Computed values

Compound & Space group & System & measured & Functional & Remark & Result \\
\hline
V₇Pd₉ & I4/mmm & - & - & PBEsol & - & frequency of the lowest Γ-point optical mode (negative values denote imaginary frequencies) 90.80 cm⁻¹ \\
Ca2Ni2O5 & P4/mmm & - & - & HSE06 & doubtful & calculated band gap 0.9 eV \\
MoNi2Ga & P4/mmm & - & - & PBEsol & - & DOS within ~0.2 eV of EF 0.803 states/eV per atom; avg. Fermi velocity vF 3.798 10⁵ m/s; arithmetic mean of the Voigt and Reuss shear moduli 90.66 GPa; isotropic Young's modulus in the Voigt–Reuss–Hill (VRH) scheme 238.8 GPa; c11 337.2 GPa; c12 139.7 GPa \\
C₆F₁₅P & R-3 & at 1.5 GPa & - & HSE06+D3 & - & calculated Eg^dir 6.322 eV \\
C32H16O6 & P21/c & at 2 GPa & - & HSE06+D3(BJ) & - & calculated Eg^dir 1.525 eV \\
CaS₂C₂O₆F₆ & R-3 & - & - & rev-vdW-DF2 & - & me* 0.90 m₀ \\
CaNiCoC₂ & I-4m2 & - & - & PBEsol & - & bulk modulus K 138 GPa \\
KZnInCl6 & P312 & - & - & SevenNet-0 (machine-learned potential) & - & c44 5.39 GPa; VRH Poisson's ratio 0.325; aggregate compressional wave velocity VP 2.955 km/s; isotropic aggregate VS 1.505 km/s; θD^el 163.2 K \\
K₃AlF₆ & R-3 & - & K3AlF6 (I41/a): refractive index 1.377 (at 589 nm) & SOGGA & - & frequency of the lowest Γ-point optical mode (negative values denote imaginary frequencies) 45.64 cm⁻¹; average ε∞ 1.987; orientationally averaged refractive index in the long-wavelength limit 1.409; Δn (ne − no) -0.003 \\
YbNi2Ge2 & I4/mmm & -1.5% uniaxial strain along [001] & - & r2SCAN+rVV10 & - & DOS within ~0.2 eV of EF 0.584 states/eV per atom; strain-induced change in total energy 1.366 meV atom⁻¹; applied uniaxial stress (σ > 0 for tension) -1.767 GPa \\
ZnHgV₂O₇ & C2 & C2 order with 33% unlike pairs & - & PBEsol & doubtful: two programs disagree under PBEsol & me* 1.28 m₀ \\
TiRh₂Al₅ & Cm & - & - & SevenNet-l3i5 (machine-learned potential) & - & frequency of the lowest Γ-point optical mode (negative values denote imaginary frequencies) 76.68 cm⁻¹ \\